Relaxed structures from a DFT study of As on N's site next to a vacancy of Ga in GaN (P63mc)

They can include metastable forms, forms that only their symmetry keeps from distorting, and reference structures, such as a clean host or a free molecule. Many lattices were held, and may come from another functional. Learned potentials proposed many of the starting structures, and made any amorphous part.

A supercell with the defect (1 As, 77 Ga and 77 N atoms, charge -3), relaxed in r2SCAN:
155
Lattice="11.1438 -2.7574 5.1846 -1.592 -8.2721 10.3692 6.3679 -5.5148 -10.3692" pbc="T T T"
N 7.978 -6.421 -8.453
Ga 6.377 -7.322 -7.824
N 9.559 -7.365 -5.852
N 6.373 -7.287 -5.926
N 12.731 -7.354 -5.825
N 4.778 -4.573 -5.848
Ga 9.545 -9.188 -5.173
Ga 6.371 -9.138 -5.232
Ga 4.786 -6.428 -5.165
Ga 7.956 -6.428 -5.161
Ga 11.125 -6.447 -5.161
N 15.916 -9.184 -3.268
N 4.554 -6.299 -3.326
N 8.189 -6.299 -3.324
N 9.632 -9.205 -3.229
N 12.771 -9.191 -3.235
N 11.202 -6.442 -3.217
N 6.374 -3.665 -3.233
N 3.17 -3.619 -3.222
As 6.368 -8.507 -2.991
Ga 4.735 -10.093 -2.556
Ga 7.998 -10.097 -2.552
Ga 11.183 -10.11 -2.587
Ga 14.347 -10.12 -2.602
Ga 12.763 -7.357 -2.582
Ga 15.924 -7.356 -2.593
Ga 9.537 -7.348 -2.605
Ga 4.78 -4.616 -2.609
Ga 7.964 -4.62 -2.603
N 14.331 -10.126 -0.669
N 6.368 -12.858 -0.643
N 4.732 -10.145 -0.576
N 8.003 -10.149 -0.573
N 11.163 -10.115 -0.631
N 3.171 -7.361 -0.642
N 9.571 -7.359 -0.635
N 12.755 -7.358 -0.629
N 4.776 -4.59 -0.645
N 7.969 -4.588 -0.637
N 11.149 -4.593 -0.636
N 3.188 -1.829 -0.647
N 6.37 -7.36 -0.302
Ga 4.764 -11.959 0.013
Ga 7.974 -11.964 0.02
Ga 11.148 -11.95 0.004
Ga 14.337 -11.948 0.007
Ga 6.368 -9.199 -0.012
Ga 9.564 -9.189 0.015
Ga 12.763 -9.202 0.017
Ga 4.79 -6.449 -0.022
Ga 7.95 -6.449 -0.02
Ga 11.151 -6.442 -0.005
Ga 14.345 -6.438 0.021
Ga 3.195 -3.679 -0.022
Ga 6.371 -3.695 -0.011
Ga 1.598 -0.908 -0.022
N 9.552 -14.713 1.948
N 1.58 -6.434 1.941
N 3.184 -3.668 1.927
N 6.362 -3.682 1.95
N 9.549 -3.673 1.947
N 4.774 -11.964 1.957
N 7.961 -11.968 1.968
N 11.106 -11.957 1.958
N 14.244 -11.963 1.95
N 3.17 -9.187 1.974
N 6.359 -9.245 1.988
N 9.54 -9.188 1.973
N 12.684 -9.2 1.962
N 4.728 -6.413 1.979
N 8 -6.416 1.98
N 11.157 -6.427 1.952
Ga 6.363 -7.358 2.478
Ga 6.365 -12.868 2.598
Ga 9.536 -12.882 2.611
Ga 12.698 -12.869 2.599
Ga 4.766 -10.121 2.598
Ga 7.952 -10.122 2.6
Ga 11.123 -10.114 2.597
Ga 14.344 -10.103 2.573
Ga 12.756 -7.36 2.573
Ga 3.171 -7.344 2.604
Ga 9.563 -7.346 2.593
Ga 1.598 -4.59 2.565
Ga 4.763 -4.595 2.593
Ga 7.959 -4.599 2.584
Ga 11.148 -4.587 2.576
Ga 6.358 -1.851 2.593
Ga 3.18 -1.841 2.584
N 14.316 -15.631 4.537
N 6.368 -12.845 4.526
N 6.366 -7.354 4.498
N 9.562 -7.355 4.548
N 12.74 -7.356 4.534
N 1.605 -4.592 4.499
N 4.779 -4.59 4.546
N 7.954 -4.592 4.537
N 11.147 -4.591 4.53
N 9.542 -12.876 4.562
N 12.717 -12.871 4.555
N 1.585 -10.104 4.555
N 4.766 -10.107 4.556
N 7.965 -10.113 4.556
N 11.136 -10.119 4.553
N 3.173 -7.347 4.56
Ga 7.948 -6.44 5.147
Ga 12.728 -14.707 5.186
Ga 4.777 -11.955 5.187
Ga 7.946 -11.953 5.212
Ga 11.132 -11.954 5.199
Ga 14.317 -11.944 5.2
Ga 3.181 -9.186 5.189
Ga 6.367 -9.181 5.161
Ga 9.551 -9.193 5.186
Ga 12.74 -9.199 5.172
Ga 1.589 -6.402 5.194
Ga 4.787 -6.436 5.164
Ga 11.153 -6.434 5.167
Ga 6.366 -3.676 5.188
Ga 9.544 -3.68 5.165
N 12.752 -14.7 7.135
N 3.194 -9.184 7.141
N 6.371 -9.181 7.127
N 9.561 -9.175 7.132
N 1.617 -6.438 7.144
N 4.796 -6.435 7.128
N 7.96 -6.436 7.103
N 11.151 -6.419 7.111
N 7.982 -11.895 7.155
N 11.142 -11.943 7.15
Ga 9.555 -7.338 7.749
Ga 9.538 -12.875 7.772
Ga 12.73 -12.867 7.789
Ga 1.587 -10.08 7.77
Ga 4.784 -10.116 7.769
Ga 7.967 -10.086 7.778
Ga 11.14 -10.102 7.778
Ga 6.378 -7.352 7.771
Ga -0.003 -7.307 7.773
Ga 3.202 -7.348 7.772
N 4.782 -10.116 9.727
N 7.965 -10.096 9.735
N 11.143 -10.095 9.734
N 3.196 -7.365 9.728
N 6.368 -7.357 9.723
N 9.544 -7.346 9.682
Ga 7.958 -11.946 10.359
Ga 11.141 -11.935 10.372
Ga 3.192 -9.198 10.366
Ga 6.367 -9.189 10.369
Ga 9.554 -9.159 10.373
N 11.136 -11.911 12.323
N 6.348 -9.198 12.324
N 9.524 -9.191 12.323
Ga 7.948 -10.111 12.954
